Simulation summary

Calculations on the W_Mo-C_i pair in molybdenum (Im-3m, #229) (108-site supercell, pair separation 3.54 Å, 2 common host neighbors, C coordinated by 6 Mo) with PBEsol on rescaled r2SCAN geometries (remark: not checked against measurements) yield an E_bind (> 0 attractive, < 0 repulsive) of -0.004 eV.